DFT results

PET-MAD-S 1.6 (machine-learned potential) gives monoclinic ordered Zr0.25Ti0.75O2 in No. 12 (+1% isotropic strain within the (001) plane) a cell volume per atom of 11.1 Å³/atom.

DFT-PBEsol gives monoclinic ordered Ga0.5Al0.5As in No. 8 (+1.6% isotropic strain within the (100) plane) a cell volume per atom of 23.6 Å³/atom.